Calculated properties

ZnMoF6 (R-3, no. 148); AM05+U; net moment 0.25 μB/atom